Computed values

At the PBEsol level, Sc3Ru3Ge2Si in P-62m shows a volume of 15 Å³ per atom. At the PBEsol level, Hf6N2O in P-31m (on the lattice of Ti6N2O) shows a phonon-limited basal-plane resistivity at room temperature of 38.37 uOhm cm, a phonon contribution to the c-axis resistivity at room temperature of 29.91 uOhm cm, a λ_e-ph of 0.601 and an electron MFP at room temperature of 3.509 nm. At the PET-OMat-S+D3(BJ) (machine-learned potential) level, ZnSiN2 in R3m shows a c44 of 75.59 GPa, a VRH Poisson's ratio of 0.274, a polycrystalline longitudinal elastic wave velocity v_l of 7.861 km s⁻¹, a S-wave velocity of the polycrystalline material of 4.386 km s⁻¹ and a Debye temperature Θ_D from the average sound velocity of 664.1 K. According to r2SCAN+D3(BJ), tellurium trioxide in R-3c (-4.5% biaxial strain in the (11-20) plane) has a static ε_r of 12. According to HSE06, Zr6PtPd in Pm-3 has an E_f of -0.5 eV/atom. According to HSE06, YScIn2N4 in P4/mmm (+3.6% biaxial strain in the (001) plane) has a calculated direct band gap of 0.740 eV, an E_strained − E_unstrained of 31.00 meV/atom and a mean biaxial stress (tension positive) of 9.959 GPa. According to rVV10, As2SSe2 in R-3m (-1.5% biaxial strain in the (0001) plane) has a volume of 23 Å³ per atom. At the PBEsol level, Ti2Ni3 in C2/m shows a volume of 12 Å³ per atom. According to PBEsol, Nb4Ru in Fmmm has a calculated energy gap of 0.0 eV. At the HISS level, Y4MoAl3 in I4/mmm shows a DOS near E_F (about ±0.2 eV) of 0.303 states/eV per atom. According to PBEsol, RbCsIn2Se4 in P-6m2 has a calculated energy gap of 1.1 eV. At the rev-vdW-DF2 level, Mo3S5Te in Cm shows a volume of 20 Å³ per atom. According to PBEsol, ordered Pd4Te0.5S0.5 in P-4 has a DOS near E_F (about ±0.2 eV) of 0.465 states/eV per atom. According to DD-PBE0, ordered CdS0.5Te0.5 in Pmn21 (at 0.5 GPa) has a calculated energy gap of 1.3 eV. According to r2SCAN, PtNiGeSi in Pmc21 has a density ρ of 10.36 g/cm³, a mean NN distance of 2.341 Å, a lattice parameter a of 3.520 Å, a unit-cell edge length b of 5.937 Å, a c-axis lattice parameter of 5.436 Å and a ⟨d⟩ from the Pt site to its 10 NNs of 2.680 Å. According to r2SCAN, LaCoAs in I41md has an E_f of -0.9 eV/atom.